Relaxed structures from a DFT study of O on S's site in free-standing monolayer MoS2 (2H) under 4% biaxial tension

They can include metastable forms and reference structures, such as a clean host or a free molecule. Learned potentials proposed many of the starting structures, and made any amorphous part.

A slab (Mo36OS71, charge +1, net moment 1 μB), relaxed in HSE06:
108
Lattice="19.6581 0 0 -9.829 17.0244 0 0 0 19" pbc="T T F"
S 0.001 1.891 7.899
S 3.257 1.906 8.056
S 6.543 1.896 8.08
S 9.83 1.894 8.083
S 13.117 1.896 8.08
S 16.404 1.906 8.057
S -1.639 4.704 8.056
S 1.641 4.704 8.056
S 4.914 4.728 8.076
S 8.191 4.729 8.084
S 11.47 4.729 8.084
S 14.747 4.728 8.077
S -3.274 7.555 8.08
S 0 7.56 8.068
S 3.276 7.555 8.079
S 6.553 7.566 8.084
S 9.83 7.567 8.086
S 13.107 7.565 8.085
S -4.916 10.403 8.083
S -1.639 10.4 8.078
S 1.64 10.4 8.078
S 4.918 10.403 8.083
S 8.192 10.406 8.085
S 11.467 10.406 8.085
S -6.561 13.248 8.081
S -3.28 13.242 8.079
S 0 13.241 8.078
S 3.281 13.242 8.078
S 6.563 13.249 8.08
S 9.83 13.244 8.077
S -8.213 16.09 8.057
S -4.919 16.082 8.068
S -1.64 16.081 8.078
S 1.641 16.081 8.078
S 4.921 16.082 8.068
S 8.215 16.09 8.057
Mo 0.001 0.1 9.524
Mo -1.551 2.788 9.523
Mo 1.554 2.788 9.522
Mo 3.257 0.012 9.563
Mo 6.543 0.003 9.583
Mo 9.83 0.001 9.587
Mo 13.117 0.003 9.583
Mo 16.404 0.013 9.563
Mo 4.892 2.84 9.58
Mo 8.186 2.837 9.59
Mo 11.475 2.837 9.59
Mo 14.769 2.84 9.58
Mo -3.265 5.653 9.58
Mo 0.001 5.651 9.562
Mo 3.268 5.653 9.58
Mo 6.548 5.672 9.59
Mo 9.83 5.674 9.593
Mo 13.112 5.671 9.591
Mo -4.91 8.507 9.59
Mo -1.635 8.501 9.583
Mo 1.636 8.501 9.582
Mo 4.912 8.507 9.589
Mo 8.191 8.513 9.593
Mo 11.469 8.513 9.593
Mo -3.277 11.349 9.587
Mo 0 11.347 9.585
Mo 3.278 11.349 9.587
Mo -6.555 11.356 9.59
Mo 6.556 11.356 9.59
Mo 9.83 11.357 9.591
Mo -8.204 14.207 9.581
Mo -4.922 14.195 9.583
Mo -1.64 14.188 9.585
Mo 1.641 14.188 9.585
Mo 4.923 14.195 9.583
Mo 8.206 14.207 9.581
O 0.002 1.892 10.559
S 3.206 1.895 11.065
S 6.533 1.892 11.091
S 9.83 1.891 11.096
S 13.128 1.892 11.091
S 16.455 1.894 11.066
S -1.603 4.665 11.066
S 1.605 4.665 11.065
S 4.901 4.721 11.094
S 8.188 4.726 11.099
S 11.473 4.726 11.099
S 14.759 4.721 11.094
S -3.265 7.548 11.091
S 0.001 7.541 11.082
S 3.267 7.548 11.09
S 6.549 7.565 11.099
S 9.83 7.567 11.101
S 13.111 7.564 11.099
S -4.913 10.404 11.096
S -1.637 10.397 11.091
S 1.638 10.397 11.091
S 4.914 10.404 11.096
S 8.191 10.409 11.099
S 11.468 10.409 11.1
S -3.281 13.245 11.092
S 0 13.241 11.092
S 3.282 13.246 11.091
S -6.563 13.26 11.091
S 6.564 13.26 11.091
S 9.83 13.259 11.095
S -8.228 16.141 11.066
S -4.935 16.092 11.083
S -1.644 16.081 11.091
S 1.645 16.081 11.091
S 4.937 16.091 11.083
S 8.23 16.141 11.066
